We ran r2SCAN on Ti at the Σ5 (210)[001] symmetric tilt grain boundary in fcc Rh (substituting for Rh, 1.24 solute atoms per nm²) and found that its shortest Ti-Rh contact is 2.56 Å, its Ti solute Bader net charge is 1.55 e and its Δδ_n (normal expansion, relative to clean GB) is 0.00 Å.